HSE06 with spin-orbit coupling where it matters, at 300 K predicts that BaYAgSe3 (space group Cmcm) has a HSE06 density-of-states hole mass mdh of 0.54 m_e.
r²SCAN+rVV10 predicts that YInSe2 (space group R-3m) has a formation energy from the elements of -1.50 eV/atom.
r2SCAN predicts that CaAg16Mg7Ge8O32 (space group I-4) has a calculated density of 5.64 g cm⁻³, an energy above the lowest-energy combination of other phases of 57 meV/atom and an E_coh of 4.31 eV/atom.
r2SCAN gives Ga2AsS (space group P4/mmm) a bulk elastic modulus of 85 GPa.
r²SCAN+rVV10 predicts that Fe8Ga (space group I4/mmm) has a V/N of 11.8 Å³/atom.
r2SCAN predicts that Sc2Rh3Au3 (space group Pmmm) has a rigidity modulus of 73 GPa and a Young modulus of 192 GPa.
r²SCAN+rVV10 gives TbAlGe2O7 (space group P2_1/c) a rigidity modulus of 69 GPa and a Young modulus of 180 GPa.
In experiments on Ba3Al2N4 (Pnna), the density is 5.457 g/cm³ (orthorhombic, single crystal, calculated from lattice parameters). r²SCAN+rVV10 predicts that Ba3Al2N4 (space group Pnna) has a calculated density of 5.51 g cm⁻³, an energy above the lowest-energy combination of other phases of -55 meV/atom and an E_coh of 4.90 eV/atom.
the study of a defect (r²SCAN, along one configuration coordinate) gives V on Sc's site in Sc2O3 (space group R-3c) a defect emission linewidth (FWHM) at T = 300 K of 0.68 eV and a defect Huang-Rhys factor S of 14.9.
r2SCAN gives the (010) surface of Co2CuGe2 (space group Pmma) a ΔE_ads(H2O) at the r²SCAN level of -0.55 eV, a ΔE_ads(NH3) at the r²SCAN level of -0.93 eV and a H2O adsorption energy minus NH3 adsorption energy with the r2SCAN meta-GGA functional of 0.376 eV.
r2SCAN gives L21 Co2FeGe a calculated density of 8.83 g cm⁻³, an energy above the lowest-energy combination of other phases of -23 meV/atom, an E_coh of 4.69 eV/atom and a density of states at the Fermi level of 0.15 per eV per atom.
r²SCAN+rVV10 gives chalcopyrite MgSnAs2 a V/N of 27.4 Å³/atom.
r²SCAN+rVV10 predicts that the (0 1 0) surface of PdSnSe2 (space group Pmn2_1) has a work function of 5.16 eV.
r2SCAN predicts that Zr2SeS2 (space group Fddd) has a calculated density of 5.03 g cm⁻³, an energy above the lowest-energy combination of other phases of 16 meV/atom, an E_coh of 5.73 eV/atom and a density of states at the Fermi level of 0.44 per eV per atom.
HSE06 gives NaCuO (space group I4/mmm) a calculated bandgap of 2.69 eV.
r²SCAN+rVV10 predicts that In2TeSe4 (space group I4/m) has a calculated density of 5.61 g cm⁻³, an energy above the lowest-energy combination of other phases of -2 meV/atom and an E_coh of 3.15 eV/atom.
rev-vdW-DF2 predicts that the (01-12) surface of hexagonal Sb2Te (space group P-3m1) has an E_surf of 0.45 J m⁻².
r2SCAN predicts that He at an interstitial site in Co4Ni15Ge (space group P4/mmm) has a binding energy of a single interstitial He atom of -4.72 eV, a change in cell volume induced by one extra helium atom of 8.4 Å^3 and a net cell magnetic moment change ΔM for one added He atom of -0.41 Bohr magnetons.
r2SCAN gives the (01-12) surface of nordenskiöldine (CaSn(BO3)2) a valence band maximum below the vacuum level of 7.67 eV.
Measurements on Ce5Si3 (I4/mcm) find a density of 6.079 g/cm³ (X-ray). r²SCAN+rVV10 gives Ce5Si3 (space group P63/mcm) a calculated density of 6.07 g cm⁻³, an energy above the lowest-energy combination of other phases of 41 meV/atom, an E_coh of 5.10 eV/atom and a density of states at the Fermi level of 1.07 per eV per atom.
r2SCAN gives the (01-12) surface of MoCr7 (space group R-3m) (spin-paired calculation) an E_surf of 3.35 J m⁻².
r2SCAN predicts that a neutral C vacancy in Nb10C7 (space group C2/m) (C-rich) has an E_f of 1.54 eV.
r2SCAN predicts that the (1 0 0) surface of ZrFeSb (space group F-43m) has a work function of 3.26 eV.
r2SCAN predicts that Bi4Cu4W7O29(SO3) (space group P1) (remark: the magnetic order is undecided) has a site magnetic moment (max.) of 0.49 Bohr magnetons, a saturation magnetic polarisation Js of 0.04 T, a Fermi-level spin polarization magnitude of 100 % and a min(E_non-FM) − EFM of -6 meV per magnetic atom.